Calculated properties

Formula & Symmetry & Case & Theory & Net spin on all the Al atoms [electrons] & Net spin on all the Ca atoms [electrons] & Net spin on all the N atoms [electrons] & Net spin on all the Si atoms [electrons] \\
\hline
wurtzite AlN & P63mc & Ca on Al's site next to Si on Al's site, charge +1, spin 1/2, about C1 symmetry & DD-PBE0 on HSE06 geometries & 0.00 & 0.05 & 0.96 & 0.00 \\